Simulation summary

Q: What does r2SCAN give for magnesium substituting for aluminum adjacent to magnesium substituting for aluminum in theta-Al2O3 (in its lowest form at each charge) (remark: the supercell may bias an open shell's anisotropy; not checked against measurements)?
A: The lowest principal value of the elastic dipole (positive if it expands the crystal) (charge +1, Fermi level at the valence band top) is 10.3 eV, the middle principal value of the elastic dipole (positive if it expands the crystal) (charge +1, Fermi level at the valence band top) is 15.1 eV and the highest principal value of the elastic dipole (positive if it expands the crystal) (charge +1, Fermi level at the valence band top) is 17.0 eV.

Q: What does DD-r2SCAN give for substitutional boron adjacent to substitutional gold in Si (in its lowest form at each charge) (remark: the spin is unsure)?
A: The lowest principal value of the elastic dipole (positive if it expands the crystal) (charge 0) is -15.0 eV, the middle principal value of the elastic dipole (positive if it expands the crystal) (charge 0) is -14.3 eV and the highest principal value of the elastic dipole (positive if it expands the crystal) (charge 0) is 0.5 eV.

Task: estimate the HSE06 result for Ca on Y's site next to F on O's site in cubic Y2O3 in Ia-3 (in its lowest form at each charge) (remark: the supercell may bias an open shell's anisotropy; not checked against measurements).
Answer: lowest principal value of the elastic dipole (positive if it expands the crystal) (charge -1, Fermi level at the valence band top) 3.5 eV, middle principal value of the elastic dipole (positive if it expands the crystal) (charge -1, Fermi level at the valence band top) 5.5 eV and highest principal value of the elastic dipole (positive if it expands the crystal) (charge -1, Fermi level at the valence band top) 6.1 eV

Task: estimate the r2SCAN result for a vacancy on the oxygen sublattice adjacent to sulfur substituting for oxygen in MgO (in the lowest form on its migration path) (remark: a rival form or path lies close; not checked against measurements).
Answer: lowest principal value of the elastic dipole (positive if it expands the crystal) (charge 0) 18.8 eV, middle principal value of the elastic dipole (positive if it expands the crystal) (charge 0) 20.0 eV and highest principal value of the elastic dipole (positive if it expands the crystal) (charge 0) 20.6 eV

Q: What does DD-r2SCAN give for titanium substituting for hafnium adjacent to lanthanum substituting for hafnium in hafnon (HfSiO4) (in its lowest form at each charge) (remark: the supercell may bias an open shell's anisotropy; not checked against measurements)?
A: The lowest principal value of the elastic dipole (positive if it expands the crystal) (charge 0) is 14.9 eV, the middle principal value of the elastic dipole (positive if it expands the crystal) (charge 0) is 18.4 eV and the highest principal value of the elastic dipole (positive if it expands the crystal) (charge 0) is 22.5 eV.

Task: estimate the DD-r2SCAN result for tantalum substituting for zirconium adjacent to strontium substituting for zirconium in monoclinic ZrO2 (in its lowest form at each charge) (remark: not checked against measurements).
Answer: lowest principal value of the elastic dipole (positive if it expands the crystal) (charge -1, Fermi level at the valence band top) 5.7 eV, middle principal value of the elastic dipole (positive if it expands the crystal) (charge -1, Fermi level at the valence band top) 11.4 eV and highest principal value of the elastic dipole (positive if it expands the crystal) (charge -1, Fermi level at the valence band top) 17.1 eV

Q: What does r2SCAN give for lanthanum substituting for hafnium adjacent to aluminum substituting for hafnium in monoclinic HfO2 (in its lowest form at each charge) (remark: not checked against measurements)?
A: The lowest principal value of the elastic dipole (positive if it expands the crystal) (charge -2, Fermi level at the valence band top) is 1.1 eV, the middle principal value of the elastic dipole (positive if it expands the crystal) (charge -2, Fermi level at the valence band top) is 10.8 eV and the highest principal value of the elastic dipole (positive if it expands the crystal) (charge -2, Fermi level at the valence band top) is 26.1 eV.

Q: What does r2SCAN give for the zinc self-interstitial adjacent to nitrogen substituting for oxygen in ZnO (in its lowest form at each charge) (remark: not checked against measurements)?
A: The lowest principal value of the elastic dipole (positive if it expands the crystal) (charge +1, Fermi level at the valence band top) is 10.5 eV, the middle principal value of the elastic dipole (positive if it expands the crystal) (charge +1, Fermi level at the valence band top) is 13.5 eV and the highest principal value of the elastic dipole (positive if it expands the crystal) (charge +1, Fermi level at the valence band top) is 14.5 eV.

Q: What does PBEsol give for interstitial La in cubic Sc2O3 in Ia-3 (in the lowest form on its migration path) (remark: a rival form or path lies close; not checked against measurements)?
A: The lowest principal value of the elastic dipole (positive if it expands the crystal) (charge +3, Fermi level at the valence band top) is 20.6 eV, the middle principal value of the elastic dipole (positive if it expands the crystal) (charge +3, Fermi level at the valence band top) is 23.0 eV and the highest principal value of the elastic dipole (positive if it expands the crystal) (charge +3, Fermi level at the valence band top) is 23.0 eV.

Q: What does HSE06 give for a hydrogen interstitial adjacent to a vacancy on the oxygen sublattice in cuprite Cu2O (in its lowest form at each charge) (remark: not checked against measurements)?
A: The lowest principal value of the elastic dipole (positive if it expands the crystal) (charge -1, Fermi level at the valence band top) is -12.2 eV, the middle principal value of the elastic dipole (positive if it expands the crystal) (charge -1, Fermi level at the valence band top) is -10.6 eV and the highest principal value of the elastic dipole (positive if it expands the crystal) (charge -1, Fermi level at the valence band top) is -10.0 eV.

Q: What does HSE06 give for Y on Al's site next to interstitial N in wurtzite AlN in P63mc (in its lowest form at each charge) (remark: not checked against measurements)?
A: The lowest principal value of the elastic dipole (positive if it expands the crystal) (charge +1, Fermi level at the valence band top) is 25.3 eV, the middle principal value of the elastic dipole (positive if it expands the crystal) (charge +1, Fermi level at the valence band top) is 28.3 eV and the highest principal value of the elastic dipole (positive if it expands the crystal) (charge +1, Fermi level at the valence band top) is 37.2 eV.

Task: estimate the HSE06 result for substitutional germanium adjacent to substitutional beryllium in cubic diamond (C) (in its lowest form at each charge).
Answer: lowest principal value of the elastic dipole (positive if it expands the crystal) (charge 0) 7.7 eV, middle principal value of the elastic dipole (positive if it expands the crystal) (charge 0) 44.3 eV and highest principal value of the elastic dipole (positive if it expands the crystal) (charge 0) 44.3 eV